Computed values

We ran PBEsol on V2NbC2 in No. 15 and found that its lowest optical phonon at the zone centre (negative if imaginary) is 195.3 cm⁻¹, its electron-phonon coupling constant λ is 0.339 and its electrons' mean free path at 300 K is 5.637 nm.